PBE run on ordered W0.5Mo0.5Se1.5Te0.5, 2D sheet finished: lattice parameter a = 3.373 Å, cell parameter along the b axis = 5.838 Å, average nearest-neighbour interatomic distance = 2.574 Å, geometric thickness (center to center of the outermost atoms) = 3.557 Å, shortest Te–X distance (X in the first shell) = 2.716 Å, d_max from Te to its first coordination shell = 2.727 Å
PBEsol run on InGaAl2P4 [R3m] finished: lattice parameter a = 3.932 Å, lattice constant c = 77.21 Å, density = 3.493 g cm⁻³, average nearest-neighbour interatomic distance = 2.379 Å, shortest Al–X distance (X in the first shell) = 2.352 Å, d_max from Al to its first coordination shell = 2.391 Å
PBE run on ZnBi2O6 [P4_2/mnm, No. 136], +1% biaxial strain in the (001) plane finished: lattice parameter a = 4.989 Å, lattice constant c = 9.857 Å, density = 7.843 g cm⁻³, average nearest-neighbour interatomic distance = 2.125 Å, shortest O–X distance (X in the first shell) = 2.112 Å, d_max from O to its first coordination shell = 2.173 Å [measured: unstrained ZnBi2O6 (trirutile, P42/mnm): a = 4.841, c = 9.751 Å (X-ray diffraction)]
PBE run on TaNbVN3 [P-6, No. 174] finished: lattice parameter a = 5.133 Å, lattice constant c = 2.842 Å, density = 9.393 g cm⁻³, average nearest-neighbour interatomic distance = 2.061 Å, shortest V–X distance (X in the first shell) = 2.101 Å, d_max from V to its first coordination shell = 2.101 Å
PBEsol run on AlB3N2P2 [R3m, No. 160], at 3 GPa finished: lattice parameter a = 3.028 Å, lattice constant c = 29.59 Å, density = 3.166 g cm⁻³, average nearest-neighbour interatomic distance = 1.786 Å, shortest Al–X distance (X in the first shell) = 1.855 Å, d_max from Al to its first coordination shell = 1.896 Å
PBEsol run on HfSnSe4 [P-4m2, No. 115], at 1.5 GPa finished: lattice parameter a = 4.529 Å, lattice constant c = 6.954 Å, density = 7.136 g cm⁻³, average nearest-neighbour interatomic distance = 2.636 Å, shortest Hf–X distance (X in the first shell) = 2.585 Å, d_max from Hf to its first coordination shell = 2.585 Å
PBEsol run on In4Al2P3Sb3 [P3m1] finished: lattice parameter a = 4.298 Å, lattice constant c = 21.08 Å, density = 4.782 g cm⁻³, average nearest-neighbour interatomic distance = 2.565 Å
PBEsol run on GeCSe4 [C2/m, No. 12] finished: lattice parameter a = 11.61 Å, cell parameter along the b axis = 6.301 Å, density = 4.198 g cm⁻³, average nearest-neighbour interatomic distance = 2.040 Å, lattice angle β of the conventional cell = 93.37 degrees, shortest Se–X distance (X in the first shell) = 1.828 Å
PBE run on TaVN2 [P-6, No. 174] finished: lattice parameter a = 5.093 Å, lattice constant c = 5.595 Å, density = 10.30 g cm⁻³, average nearest-neighbour interatomic distance = 2.047 Å
PBEsol run on ordered YIn0.5Ga0.5O3 [P-6m2, No. 187] finished: lattice parameter a = 3.588 Å, lattice constant c = 11.80 Å, density = 5.783 g cm⁻³, average nearest-neighbour interatomic distance = 2.058 Å, shortest In–X distance (X in the first shell) = 2.072 Å, d_max from In to its first coordination shell = 2.122 Å
r2SCAN run on AuCu3Sn4 [C2], +0.5% biaxial strain in the (001) plane finished: lattice parameter a = 11.16 Å, cell parameter along the b axis = 7.332 Å, lattice constant c = 8.375 Å, density = 9.035 g cm⁻³, average nearest-neighbour interatomic distance = 2.611 Å, shortest Au–X distance (X in the first shell) = 2.631 Å
PBE+U run on GdLa3AsP7 [Cc, No. 9] finished: lattice parameter a = 12.50 Å, cell parameter along the b axis = 13.95 Å, lattice constant c = 8.836 Å, lattice angle β of the conventional cell = 134.8 degrees
PBE run on ordered NbAs0.5P0.5 [Pc, No. 7], at 12 GPa finished: lattice parameter a = 4.743 Å, cell parameter along the b axis = 4.743 Å, lattice constant c = 6.109 Å, density = 7.650 g cm⁻³, average nearest-neighbour interatomic distance = 2.518 Å, shortest As–X distance (X in the first shell) = 2.536 Å
PBEsol run on MoAg [Cmmm, No. 65], -0.8% biaxial strain in the (001) plane finished: lattice parameter a = 3.375 Å, cell parameter along the b axis = 3.983 Å, lattice constant c = 4.644 Å, density = 10.84 g cm⁻³, average nearest-neighbour interatomic distance = 2.610 Å, shortest Mo–X distance (X in the first shell) = 2.610 Å
PBE run on TiCoNiSi3 [R3m, No. 160], +2% biaxial strain in the (0001) plane finished: lattice parameter a = 3.918 Å, lattice constant c = 19.20 Å, density = 4.874 g cm⁻³, average nearest-neighbour interatomic distance = 2.358 Å, shortest Ni–X distance (X in the first shell) = 2.385 Å, d_max from Ni to its first coordination shell = 2.506 Å
rev-vdW-DF2 run on SnPtTe4 [P2/m], -2% biaxial strain in the (010) plane finished: lattice parameter a = 5.404 Å, cell parameter along the b axis = 4.220 Å, lattice constant c = 7.151 Å, density = 8.392 g cm⁻³, average nearest-neighbour interatomic distance = 2.774 Å, shortest Sn–X distance (X in the first shell) = 2.935 Å